First-principles data

triclinic MgGe2O5 (space group P-1, no. 2) by HSE06@PBE -> theoretical energy band gap 4.56 eV
monoclinic Ga2Si2O7 (space group C2/c, no. 15) by revPBE -> theoretical energy band gap 4.15 eV
monoclinic Pt4S3Se3Te2 (space group Pm, no. 6), +4.5% uniaxial strain along [100] by rSCAN -> theoretical energy band gap 0.00 eV
Nb4Te3SSe4, two-dimensional crystal, +3.2% uniaxial strain along a shortest lattice vector, other dimensions held by LDA -> theoretical energy band gap 0.00 eV
wurtzite CdSe (space group P63mc, no. 186) by PBE0 -> theoretical energy band gap 2.09 eV; vs experiment: band gap = 1.74 eV (hexagonal)
In4Al2As5Sb (space group Cm), -1% biaxial strain in the (100) plane by GGA-PBEsol -> theoretical energy band gap 0.17 eV
orthorhombic SiSn (space group Pmma, no. 51), -2% uniaxial strain along [010] by LDA -> theoretical energy band gap 0.00 eV
TiSiC2 (space group P3m1), +3% biaxial strain in the (0001) plane by WC -> theoretical energy band gap 1.19 eV
trigonal Ge5Si3 (space group P3m1, no. 156), +1% uniaxial strain along [11-20], other dimensions held by mBJ -> theoretical energy band gap 0.78 eV
rhombohedral VLiO2 (space group R-3m, no. 166), -3% uniaxial strain along [0001], other dimensions held by GGA-PBEsol -> theoretical energy band gap 0.00 eV
Pb2ZrTiO6 (space group Pmm2) by LDA -> theoretical energy band gap 2.19 eV
trigonal NiCrP2 (space group P-3m1, no. 164) by GGA-PBE -> theoretical energy band gap 0.00 eV
NiCO3 (space group R-3c), spins ferromagnetic by r2SCAN+rVV10 -> theoretical energy band gap 2.42 eV
tetragonal K2FI (space group P4/mmm, no. 123), at 1 GPa by optB88-vdW -> theoretical energy band gap 2.51 eV
hexagonal ZrMoW2S8 (space group P-6m2, no. 187) by GFN1-xTB (tight binding) (remark: doubtful: it relaxed to a cell whose proportions differ from the given one's by over 8%) -> theoretical energy band gap 0.25 eV
NaOH (space group R3m) by GW (G0W0@PBE) -> theoretical energy band gap 6.32 eV